DFT results

At the r²SCAN level, La3 O6 Y1 (space group Cm) shows a bulk modulus of 131 GPa.
According to vdW-DF3-opt2, As1 S1 Si1 (space group Pnna) has a density of 3.28 g/cm³ and an energy above competing phases of -5 meV/atom.
According to r²SCAN, a (20$\bar{2}$1)-oriented Fe7 Mn2 surface (space group P$\bar{3}$m1) has a surface energy of 2.35 J/m².
According to r²SCAN, Y3CuO (space group Cmcm) has a density of 5.64 g/cm³, an energy above competing phases of 40 meV/atom, a cohesive energy of 5.17 eV/atom and a states at Fermi level of 0.68 per eV per atom.
At the r²SCAN+rVV10 level, B1 Na3 S3 (space group C2/c) shows a bulk modulus of 25 GPa.
According to PBEsol+DMFT at 600 K with a fixed double counting, paramagnetic, Co1 Hf2 In1 (space group C2/m) has a paramagnet's gap by DMFT of 0.0 eV, a mass enhancement by DMFT of 1.09, an electronic heat capacity coefficient γ by DMFT, per formula unit of 8.9 mJ/(mol K²), a largest instantaneous local moment along one axis by DMFT of 1.43 μB and a paramagnet's largest lasting local moment along one axis by DMFT of 0.11 μB.
According to r²SCAN+U, Mn3V2Si3O12 (space group Ia-3d) has a calculated band gap of 1.35 eV.
At the GGA-PBEsol level, B1 Mn6 Si2 (space group P$\bar{6}$2m) shows a density of 7.07 g/cm³, an energy above competing phases of 80 meV/atom and a states at Fermi level of 1.11 per eV per atom.